formula; space group; functional; remark; result
Sb2S2Te; R3m, rhombohedral; rVV10; doubtful; hole mass (harmonic mean over directions) 0.252 m_e
Ba2Hf3O8; C2/m, monoclinic; TM; doubtful; hole mass (harmonic mean over directions) 2.881 m_e
FrNa2LiCu2P2; C2/m; BEEF-vdW; -; hole mass (harmonic mean over directions) 0.581 m_e
RbLiH2Cl4; I222, orthorhombic; PBEsol; -; "hole mass (harmonic mean over directions) 1.615 m_e; shear modulus (Hill average) 6.42 GPa; Young's modulus (Hill average) 16.77 GPa; Poisson's ratio (Hill average) 0.305; longitudinal speed of sound in a polycrystal 3.230 km/s; transverse speed of sound in a polycrystal 1.709 km/s"
Rb2Al2As2O; P-1, triclinic; r2SCAN; doubtful; hole mass (harmonic mean over directions) 0.491 m_e
andalusite-type Al2GeO5; -; r2SCAN; -; "hole mass (harmonic mean over directions) 2.785 m_e; median energy of the optical transitions 12.64 eV"
Y3ScAl2N6; C2/m, monoclinic; r2SCAN; -; "hole mass (harmonic mean over directions) 0.479 m_e; shear modulus (Hill average) 103.5 GPa; Young's modulus (Hill average) 257.0 GPa; energy of mixing from Sc2AlN3 and Y2AlN3 in the C2/m structure 40.40 meV/atom; Poisson's ratio (Hill average) 0.242; longitudinal speed of sound in a polycrystal 7.769 km/s"
In3Ga3STe5; Cm, monoclinic; r²SCAN+D4; -; hole mass (harmonic mean over directions) 0.326 m_e